First-principles data

MACE-MPA-0 (machine-learned potential) gives Ru8Si (C2/m) an atomic volume of 13.8 Å3/atom.

DFT-r2SCAN gives a neutral indium-site vacancy in In2ZnMg6 (P-62m) (supercell size: 27 atoms, reference: pure elements) (remark: doubtful) a formation enthalpy of 1.20 eV.

MGGAC gives a neutral Ga vacancy (next to 3 As and 1 P) in Ga3Al3PAs5 (Pm) (24-atom cell) (remark: doubtful: the moment doesn't fit the electron count, so bands are partly filled on this k-mesh) a calculated widest gap in the density of states around E_F of 1.386 eV and a calculated highest occupied to lowest unoccupied eigenvalue gap of 0.000 eV.

DFT-PBEsol gives a (11-20) slab of Cu2NiPd (R-3m) (3.9 Å thick film) an average DOS within approximately ±0.2 eV of the Fermi level of 0.984 states/eV per atom, a spin polarization P close to the Fermi level of -41.22 % and a maximum local spin moment of 0.635 μ_B.

r2SCAN+rVV10 gives a (10-11) slab of copper germanide (P6_3/mmc) (12.2 Å thick film) an average DOS within approximately ±0.2 eV of the Fermi level of 0.295 states/eV per atom.

TASK gives Na2GaBO4 (I-4) an electron effective mass m* of 0.53 m_0.

GW (G0W0@r2SCAN) predicts that manganese incorporated on the nickel sublattice in NiMgO2 (Pmmm) (1-in-8 replacement) has a calculated widest gap in the density of states around E_F of 3.165 eV and a calculated highest occupied to lowest unoccupied eigenvalue gap of 3.165 eV.

DFT-HSE06 predicts that a (010) slab of SnIn2Au3 (approximately 8 Å thick, indexed in the ordered unit cell, with Ag on the outermost In sites) (remark: doubtful) has an average DOS within approximately ±0.2 eV of the Fermi level of 0.257 states/eV per atom.